Computed values

* a-Si2N2O (NH2: 1.7 nm⁻², OH: 3.4 nm⁻², NH: 3.4 nm⁻²), reaction PH3 → PH2* + H* (with the H going to the surface's N or O, opening one of the surface's Si-N bonds), 1.18 nm² cell, gas at 10 Pa: transition-state theory on optB88-vdW//r2SCAN+rVV10 (remark: r2SCAN+rVV10 missed its lab check on sticking probabilities; its edge-sharing tetrahedra may be unusually reactive; one patch of a glass that a learned potential made; the product can fall back, so it assumes a further step that takes 1 s; the slab has a lower form) common logarithm of the net per-site reaction rate in s⁻¹ at 150 °C, competition from other reactions ignored -17.9, common logarithm of the net per-site reaction rate in s⁻¹ at 250 °C, competition from other reactions ignored -14.5, common logarithm of the net per-site reaction rate in s⁻¹ at 350 °C, competition from other reactions ignored -13.8, common logarithm of the net per-site reaction rate in s⁻¹ at 450 °C, competition from other reactions ignored -13.5
* L12 ZrPt3 (space group #221): PBEsol + Boltzmann transport with electron-phonon scattering (remark: the same calculation in r2SCAN missed its lab check) phonon contribution to the electrical resistivity at 295 K 10.0 μΩ-cm, EMFP at 295 K (ρλ product / phonon-limited resistivity) 59.8 nm
* clean Ru(0001) vs. β-Si3N4(0001) (6.0 OH/nm², 6.0 NH/nm²), initial uptake of bis(ethylcyclopentadienyl)ruthenium after the inhibitor bis(dimethylamino)dimethylsilane (100 Pa; a full layer wherever it stays), precursor at 10 Pa: transition-state theory on r2SCAN+rVV10 (no better than guessing on published processes) (remark: this method missed its lab check on sticking probabilities; first steps on ideal surfaces, not a film's selectivity; the slab has a lower form; this approach missed its lab check on selectivity; uptake on Ru(0001) is rough; uptake on hydroxylated Si3N4 may be too low) log10(rate on Ru(0001) / rate on hydroxylated Si3N4) at 150 °C 43.3, log10(rate on Ru(0001) / rate on hydroxylated Si3N4) at 250 °C 34.9, log10(rate on Ru(0001) / rate on hydroxylated Si3N4) at 350 °C 29.3
* ligand dissociation Rh(CH3C(O)CHC(CH2)O)(C2H4)2* → Rh(C2H4)2* + CH3C(O)CHC(CH2)O* on the (211) facet of Rh: harmonic transition-state theory on r2SCAN+rVV10//rev-vdW-DF2 (remark: the same calculation in rev-vdW-DF2 missed its lab check on barriers; the slab's lower magnetic state isn't used) log10 of the rate constant of the forward reaction in s⁻¹ at 200 °C 4.1, log10 of the rate constant of the forward reaction in s⁻¹ at 300 °C 5.7, log10 of the rate constant of the forward reaction in s⁻¹ at 400 °C 6.9
* bare W(110) surface, isopropoxodimethylaluminium adsorbed on a full inhibitor layer of butanethiol (bound by BuSH → C4H9* + S* + ½ H2; 2.7 per nm²), 1.48 nm² cell: optB88-vdW//r2SCAN+rVV10 (remark: not checked against measurements) molecular ΔE_ads (negative for binding) -0.80 eV
* second activated complex formed as water breaks the Ge–Si bond of GeF3-SiH3 (a cluster mimicking SiGe) in an aqueous medium, 3 further explicit waters, in pure water, associative path; at this point: Ge-Si breaks and 2 H transfers: B3LYP-D4/C-PCM Ge–Si(leaving group) distance 2.639 Å, imaginary frequency (absolute value) 1207 1/cm
* aluminum substituted for titanium at the (113) twin boundary in C54-structured TiSi2, one solute atom per 0.72 nm², with a the shortest axis and c the longest: PBEsol (remark: not checked against measurements; the fracture surfaces are metastable) Rice-Wang change in cleavage work per impurity atom (negative when embrittling), impurity left in place on cleavage -0.71 eV
* hydrogen-passivated silicon (001) 2×1 surface at +3.0% strain parallel to the surface, reaction Si2H6(g) + H* → SiH3* + SiH4(g) (exchange with a surface group; the molecule's Si atom gives one of its own H atoms to the leaving group, and takes the surface's) at a surface Si atom, 2.51 nm² cell: ωB97M-V//r2SCAN+rVV10 with a CCSD(T) cluster correction (remark: not checked against measurements) adsorption energy of the reactant before it reacts (negative values mean binding) -0.50 eV, energy change on going from the separated reactants to the separated products -0.34 eV, reaction energy to the adsorbed product state, referenced to the separated reactants, before desorption -0.63 eV, desorption energy of the gaseous product 0.29 eV
* gaseous ZrCpCl, name: chloro(cyclopentadienyl)zirconium: B2GP-PLYP-D3(BJ)//ωB97X-D3(BJ) (remark: not checked against measurements; a ground state's spin is unsure) adiabatic electron affinity (EA_a) 0.71 eV, vertical detachment energy (VDE) of the anion 0.75 eV
* tetragonal SrTiO3(001) (clean, TiO2-terminated), etch step *Ti + *OH + HF(g) → *Ti-F + H2O(g) (HF turning OH into H2O, with its F going to Ti; once the site has reacted with 1 HF), 1.21 nm² cell: r2SCAN+rVV10 (remark: not checked against measurements; no saddle was found; the barrier from the intact adsorbed state is unknown) E_TS − E_IS 0.00 eV, overall energy barrier, desorption included (largest energy rise from any state to any later state) 0.55 eV
* Ca-doped SrTiO3 perovskite (2 Ca replacing Sr per 8 f.u.), one quasi-random cell, stress-free: PBEsol (remark: not checked against measurements; the perovskite cell's tilts and polarity may come from its cation order) energy measured from the phase-separated perovskites 0.75 SrTiO3 + 0.25 CaTiO3 46.9 meV per formula unit
* gas-phase dissociation CuH(vtms)⁻ → Cu(vtms) + H⁻, vtms: vinyltrimethylsilane: ωB97M-V//ωB97X-D3(BJ) (remark: not checked against measurements) 0 K dissociation energy 3.24 eV